First-principles data

| Compound | Case | Theory | Remark | Result |
|---|---|---|---|---|
| amorphous Ga2O3 | hydroxyl's H at interstitial H (charge +1) | r2SCAN | such values missed their lab check, which had only other elements; a learned potential made the glass; some sites include a lasting rearrangement of the glass | size of the quadrupole coupling C_Q of ²H (mean over 31 sites) 0.240 MHz; size of the quadrupole coupling C_Q of ²H (lowest of 31 sites) 0.142 MHz; size of the quadrupole coupling C_Q of ²H (highest of 31 sites) 0.293 MHz; scatter (1σ) of the size of the quadrupole coupling C_Q of ²H (over 31 sites) 0.045 MHz; size of the quadrupole coupling C_Q of ²H (mean over the 26 sites where its O is bonded to 2 Ga) 0.242 MHz; size of the quadrupole coupling C_Q of ²H (mean over the 5 sites where its O is bonded to 3 Ga) 0.229 MHz |
| amorphous indium zinc oxide with an atomic In:Zn ratio of 2:1 | hydroxyl's H at two interstitial H from a split H2 (charge 0) | r2SCAN | such values missed their lab check, which had only other elements; a learned potential made the glass | size of the quadrupole coupling C_Q of ²H (mean over 4 sites) 0.215 MHz; size of the quadrupole coupling C_Q of ²H (lowest of 4 sites) 0.173 MHz; size of the quadrupole coupling C_Q of ²H (highest of 4 sites) 0.270 MHz; scatter (1σ) of the size of the quadrupole coupling C_Q of ²H (over 4 sites) 0.041 MHz |
| amorphous In-Ga-Zn-O (In:Ga:Zn = 3:1:1) | hydroxyl's H at interstitial H (charge +1) | LAK on r2SCAN geometries | such values missed their lab check, which had only other elements; a learned potential made the glass; some sites aren't minima in HSE06; some sites include a lasting rearrangement of the glass | size of the quadrupole coupling C_Q of ²H (mean over 32 sites) 0.242 MHz; size of the quadrupole coupling C_Q of ²H (lowest of 32 sites) 0.135 MHz; size of the quadrupole coupling C_Q of ²H (highest of 32 sites) 0.303 MHz; scatter (1σ) of the size of the quadrupole coupling C_Q of ²H (over 32 sites) 0.041 MHz; size of the quadrupole coupling C_Q of ²H (mean over the 5 sites where its O is bonded to 2 In and 1 Zn) 0.261 MHz; size of the quadrupole coupling C_Q of ²H (mean over the 13 sites where its O is bonded to 3 In) 0.238 MHz |
| amorphous In2O3 | hydroxyl's H at interstitial H (charge -1; with two electrons trapped on metals) | r2SCAN | such values missed their lab check, which had only other elements; a learned potential made the glass; most sites may ionize in a larger cell; some sites aren't minima in HSE06; most sites include a lasting rearrangement of the glass; most sites are probably less stable than at charge +1 | size of the quadrupole coupling C_Q of ²H (mean over 35 sites) 0.235 MHz; size of the quadrupole coupling C_Q of ²H (lowest of 35 sites) 0.140 MHz; size of the quadrupole coupling C_Q of ²H (highest of 35 sites) 0.303 MHz; scatter (1σ) of the size of the quadrupole coupling C_Q of ²H (over 35 sites) 0.049 MHz; size of the quadrupole coupling C_Q of ²H (mean over the 4 sites where its O is bonded to 2 In) 0.267 MHz; size of the quadrupole coupling C_Q of ²H (mean over the 30 sites where its O is bonded to 3 In) 0.231 MHz |
| amorphous indium gallium oxide with an atomic In:Ga ratio of 1:2 | hydroxyl's H at an O vacancy holding two H (charge +2) | HSE06 on r2SCAN geometries | such values missed their lab check, which had only other elements; a learned potential made the glass; some sites aren't minima in HSE06; some sites include a lasting rearrangement of the glass | size of the quadrupole coupling C_Q of ²H (mean over 8 sites) 0.247 MHz; size of the quadrupole coupling C_Q of ²H (lowest of 8 sites) 0.190 MHz; size of the quadrupole coupling C_Q of ²H (highest of 8 sites) 0.285 MHz; scatter (1σ) of the size of the quadrupole coupling C_Q of ²H (over 8 sites) 0.034 MHz |
| amorphous In-Ga-Zn-O (In:Ga:Zn = 1:1:2) | hydroxyl's H at interstitial H (charge +1) | r2SCAN | such values missed their lab check, which had only other elements; a learned potential made the glass; some sites include a lasting rearrangement of the glass | size of the quadrupole coupling C_Q of ²H (mean over the 3 sites where its O is bonded to 1 In and 1 Ga) 0.216 MHz; size of the quadrupole coupling C_Q of ²H (mean over the 3 sites where its O is bonded to 1 In, 1 Ga and 1 Zn) 0.217 MHz; size of the quadrupole coupling C_Q of ²H (mean over the 9 sites where its O is bonded to 1 In and 2 Zn) 0.226 MHz; size of the quadrupole coupling C_Q of ²H (mean over the 3 sites where its O is bonded to 3 Zn) 0.259 MHz |
| amorphous In-Ga-Zn-O (In:Ga:Zn = 4:1:1) | hydroxyl's H at interstitial H (charge -1; with two electrons trapped on metals) | r2SCAN | such values missed their lab check, which had only other elements; a learned potential made the glass; some sites may ionize in a larger cell; some sites aren't minima in HSE06; most sites include a lasting rearrangement of the glass; most sites are probably less stable than at charge +1 | size of the quadrupole coupling C_Q of ²H (mean over the 7 sites where its O is bonded to 3 In) 0.247 MHz |
| amorphous In-Ga-Zn oxide (In:Ga:Zn = 3:2:1) | hydroxyl's H at an O vacancy holding two H (charge +2) | r2SCAN | such values missed their lab check, which had only other elements; a learned potential made the glass | size of the quadrupole coupling C_Q of ²H (mean over 8 sites) 0.225 MHz; size of the quadrupole coupling C_Q of ²H (lowest of 8 sites) 0.098 MHz; size of the quadrupole coupling C_Q of ²H (highest of 8 sites) 0.300 MHz; scatter (1σ) of the size of the quadrupole coupling C_Q of ²H (over 8 sites) 0.069 MHz; size of the quadrupole coupling C_Q of ²H (mean over the 3 sites where its O is bonded to 2 In and 1 Ga) 0.221 MHz; size of the quadrupole coupling C_Q of ²H (mean over the 4 sites where its O is bonded to 1 In and 1 Ga) 0.259 MHz |
| amorphous Ga-Zn oxide (Ga:Zn = 1:1) | hydroxyl's H at interstitial H (charge +1) | HSE06 on r2SCAN geometries | such values missed their lab check, which had only other elements; a learned potential made the glass; some sites include a lasting rearrangement of the glass | size of the quadrupole coupling C_Q of ²H (mean over 32 sites) 0.233 MHz; size of the quadrupole coupling C_Q of ²H (lowest of 32 sites) 0.121 MHz; size of the quadrupole coupling C_Q of ²H (highest of 32 sites) 0.306 MHz; scatter (1σ) of the size of the quadrupole coupling C_Q of ²H (over 32 sites) 0.049 MHz; size of the quadrupole coupling C_Q of ²H (mean over the 6 sites where its O is bonded to 2 Ga) 0.200 MHz; size of the quadrupole coupling C_Q of ²H (mean over the 12 sites where its O is bonded to 1 Ga and 1 Zn) 0.247 MHz |
| amorphous indium gallium oxide with an atomic In:Ga ratio of 2:1 | hydroxyl's H at an O vacancy holding two H (charge +2) | HSE06 on r2SCAN geometries | such values missed their lab check, which had only other elements; a learned potential made the glass; some sites include a lasting rearrangement of the glass | size of the quadrupole coupling C_Q of ²H (mean over 8 sites) 0.214 MHz; size of the quadrupole coupling C_Q of ²H (lowest of 8 sites) 0.142 MHz; size of the quadrupole coupling C_Q of ²H (highest of 8 sites) 0.304 MHz; scatter (1σ) of the size of the quadrupole coupling C_Q of ²H (over 8 sites) 0.063 MHz |
| amorphous In-Ga-Zn oxide (In:Ga:Zn = 1:3:6) | H on metal at an O vacancy holding one H (charge -1; with two electrons trapped on metals) | r2SCAN | such values missed their lab check, which had only other elements; a learned potential made the glass; some sites may ionize in a larger cell; some sites aren't minima in HSE06; some sites include a lasting rearrangement of the glass; most sites are probably less stable than at charge +1 | size of the quadrupole coupling C_Q of ²H (mean over 31 sites) 0.064 MHz; size of the quadrupole coupling C_Q of ²H (lowest of 31 sites) 0.028 MHz; size of the quadrupole coupling C_Q of ²H (highest of 31 sites) 0.096 MHz; scatter (1σ) of the size of the quadrupole coupling C_Q of ²H (over 31 sites) 0.014 MHz; size of the quadrupole coupling C_Q of ²H (mean over the 7 sites where it's bonded to 1 Ga and 1 Zn) 0.073 MHz; size of the quadrupole coupling C_Q of ²H (mean over the 3 sites where it's bonded to 1 Ga and 2 Zn) 0.047 MHz |